DFT results

| formula | symmetry | case | theory | result |
|---|---|---|---|---|
| triclinic C16H4Br4N4 | P-1 | +3.6% (100) biaxial strain, out-of-plane dimension fixed | r2SCAN+D3(BJ) | computed band-gap energy 1.7 eV |
| Cr3Rh4 | I4/mmm | -1.5% biaxial strain in the (001) plane | PET-OMat-S (machine-learned potential) | atomic volume 13 A^3/atom |
| Hf4TiS5Se5 | P3m1 | +2% biaxial strain in the (0001) plane | PET-MAD-S 1.6+D3(BJ) (machine-learned potential) | strain energy 8.337 meV atom⁻¹; direction-averaged in-plane stress σ_ip (positive for tension) 2.776 GPa |
| tetragonal Cs2RuCl5Br | I4mm | - | DFT-PBEsol | density of states within about 0.2 eV of the Fermi energy 0.732 states/eV per atom; spin polarisation in the vicinity of the Fermi level -99.99 %; maximum site-projected spin moment 1.216 μB |
| cubic PdPt3In4 | Im-3m | -0.75% [110] uniaxial strain | SCAN+rVV10 | density of states within about 0.2 eV of the Fermi energy 0.316 states/eV per atom |
| rhombohedral Mg2Zn3S4Te | R3m | - | DFT (r2SCAN) | conduction-band effective mass 0.21 m₀ |
| In4Sb3PS4 | Cm | on the lattice of In4As3PS4 | DFT (r2SCAN) | density of states within about 0.4 eV of the Fermi energy 0.215 states/eV per atom |
| cubic Pt3Al | Pm-3m | ε_biax = +2% in the (111) plane | DFT (LDA) | computed band-gap energy 0.0 eV |
| Rb2NbBr2I4 | I4/mmm | - | SevenNet-0 (machine-learned potential) | formation enthalpy -1.2 eV per atom |
| tetragonal VAu6Li | P4/mmm | constrained to the VAu6Cu lattice | DFT-PBEsol | mean distance to the closest neighbouring atom 2.840 Å; mean bond length between the Li site and its 12 nearest neighbours 2.848 Å |
| monoclinic Cs2BaCd2S4 | C2/m | - | hybrid DFT (HSE06) | unit-cell edge length a 17.00 Å; cell parameter along the b axis 4.399 Å; lattice parameter c 8.433 Å; mass per unit volume 4.258 g/cm^3; mean distance to the closest neighbouring atom 2.837 Å; conventional-cell β 110.7 degrees |
| orthorhombic NbMo3 | Immm | - | HSE03 | computed band-gap energy 0.0 eV |